| crystal | space group | theory | result |
|---|---|---|---|
| Na2Cr3NbSe8 | P2/m | r2SCAN | electron mass (along b) 0.24 m_e; electron mass (along a) 8.3 m_e |
| CdMoO2(PO4) | P21/c | r2SCAN+U | electrons per atom (filled shells, Cd 4d) 9.9; band centre from the valence band top (filled shells, Cd 4d) -6.90 eV; electrons per atom (filled shells, Mo 4d) 3.5; band centre from the valence band top (filled shells, Mo 4d) -4.10 eV; electrons per atom (filled shells, P 3p) 1.0; band centre from the valence band top (filled shells, P 3p) -5.88 eV |
| AlPdTm | Pnma, No. 62 | r2SCAN | nearest neighbours (Pd–Al) 2.58 Å; nearest neighbours (Tm–Pd) 2.80 Å |
| CeSbOS2 | P21/m | HSE06 | calculated band gap 0.00 eV |